Computed values

Q: What does r²SCAN+rVV10 give for the reaction Si-CH3 + H2O → Si-OH + CH4 of one molecule with one Si-CH3 bond in amorphous carbon-doped silicon oxide (SiCOH) with a methyl/Si molar ratio of two thirds (represented by Si$_{27}$C$_{18}$O$_{45}$H$_{54}$) (once the molecule has reacted with one 1.84 Å bond taken as typical, where the attacked silicon was bonded to 3 O and 1 C and the departing carbon to 3 H and 1 Si, making angles of 110°, 111° and 111° with the bond) (remark: the glass is a bond-switching model)?
A: The Si–O_mol distance at the attacked Si is 1.63 Å.

Task: estimate the r²SCAN+rVV10 result for the reaction Si-OH + H2O → Si-OH + H2O of one molecule with one Si-OH bond in amorphous SiO$_2$ containing one OH for every six silicon atoms (simulated as Si$_{36}$O$_{75}$H$_6$) (at one 1.6 Å bond picked as typical, with the attacked Si bonded to 4 O, and the leaving O to 1 H and 1 Si at an angle of 126° to the bond, in the product) (remark: the glass is a bond-switching model).
Answer: Si–O_mol distance at the attacked Si 1.60 Å

Q: What does r²SCAN+rVV10 give for the reaction Si-CH3 + H2O → Si-OH + CH4 of one molecule with one Si-CH3 bond in organosilicate glass (SiCOH) with CH3/Si = 1/3 (Si$_{30}$C$_{10}$O$_{55}$H$_{30}$ model) (at one 1.83 Å bond picked as typical, with the attacked Si bonded to O at 1.61, O at 1.63, O at 1.65 and C at 1.83 Å, and the leaving C to 3 H and 1 Si at angles of 110°, 111° and 112° to the bond, in the product) (remark: the glass is a bond-switching model)?
A: The Si–O_mol distance at the attacked Si is 1.62 Å.

Task: estimate the r²SCAN+rVV10 result for the reaction Si-H + H2O → Si-OH + H2 of one molecule with one Si-H bond in hydrogenated amorphous silicon carbonitride (a-SiCN:H, 21 at.% H, Si$_{46}$N$_{32}$C$_{26}$H$_{28}$ cell) (at one 1.49 Å bond picked for a low transition state and for a low product, with the attacked Si bonded to 1 H and 3 N, and the leaving H to 1 Si, in the product) (remark: the glass is a bond-switching model).
Answer: Si–O_mol distance at the attacked Si 1.64 Å

Q: What does r²SCAN+rVV10 give for the reaction Si-F + H2O → Si-OH + HF of one molecule with one Si-F bond in amorphous fluorinated silicon oxide (SiOF) with 7 at.% fluorine (simulation cell Si$_{36}$F$_8$O$_{68}$) (at one 1.58 Å bond picked as typical, with the attacked Si bonded to F at 1.58, O at 1.60, O at 1.60 and O at 1.63 Å, and the leaving F to 1 Si, in the product) (remark: the glass is a bond-switching model)?
A: The Si–O_mol distance at the attacked Si is 1.61 Å.

Q: What does r²SCAN+rVV10 give for the reaction Si-CH3 + H2O → Si-OH + CH4 of one molecule with one Si-CH3 bond in organosilicate glass (SiCOH) with CH3/Si = 1 (Si$_{22}$C$_{22}$O$_{33}$H$_{66}$ model) (final state, single site selected for low E$_{TS}$, initially d(Si–C) = 1.85 Å, attacked Si bonded to 2 O + 2 C, leaving C to 3 H + 1 Si at θ = 111°, 111°, 113° from this bond) (remark: the glass is a bond-switching model)?
A: The Si–O_mol distance at the attacked Si is 1.63 Å.

Task: estimate the r²SCAN+rVV10 result for the reaction Si-H + H2O → Si-OH + H2 of one molecule with one Si-H bond in a-SiN:H with 20 at.% H (Si$_{44}$N$_{62}$H$_{26}$ model) (at one 1.48 Å bond picked for a low transition state, with the attacked Si bonded to 1 H and 3 N, and the leaving H to 1 Si, in the product) (remark: the glass is a bond-switching model).
Answer: Si–O_mol distance at the attacked Si 1.64 Å

Q: What does r²SCAN+rVV10 give for the reaction Si-CH3 + H2O → Si-OH + CH4 of one molecule with one Si-CH3 bond in hydrogenated amorphous silicon carbide (SiC:H) with 42% H (modelled as Si40C44H60) (at one 1.85 Å bond picked for a low transition state, with the attacked Si bonded to 4 C, and the leaving C to 3 H and 1 Si at angles of 105°, 111° and 116° to the bond, in the product) (remark: the glass is a bond-switching model)?
A: The Si–O_mol distance at the attacked Si is 1.66 Å.

Q: What does r²SCAN+rVV10 give for the reaction Si-H + CH3OH → Si-OCH3 + H2 of one molecule with one Si-H bond in hydrogenated amorphous silicon carbonitride (a-SiCN:H, 39 at.% H, Si$_{36}$N$_{22}$C$_{28}$H$_{54}$ cell) (at one 1.49 Å bond picked as typical, with the attacked Si bonded to 1 H, 2 N and 1 C, and the leaving H to 1 Si, in the product) (remark: the glass is a bond-switching model)?
A: The Si–O_mol distance at the attacked Si is 1.64 Å.

Task: estimate the r²SCAN+rVV10 result for the reaction Si-H + H2O → Si-OH + H2 of one molecule with one Si-H bond in Si-rich a-SiN:H with 13 at.% H (Si$_{52}$N$_{56}$H$_{16}$ model) (at one 1.49 Å bond picked for a low transition state and for a low product, with the attacked Si bonded to 2 H and 2 N, and the leaving H to 1 Si, in the product) (remark: the glass is a bond-switching model).
Answer: Si–O_mol distance at the attacked Si 1.64 Å